interfacial S at coincident Mo(110)/Ti(0001), most stable site, one solute atom per 1.05 nm², matched at 15:14 surface cells, rotated by 0.4°, Ti strained by 1.4% and -0.6%
functional: DFT-r2SCAN
remark: an idealized interface, with no sites tried inside the Ti; the partner has distorted; a lower, rearranged form isn't counted
shortest S-Ti distance from the solute: 2.36 Å
shortest S-Mo distance from the solute: 2.45 Å
Hirshfeld magnetic moment of the S solute: 0.01 μB
Voronoi volume of the S solute: 13.0 Å³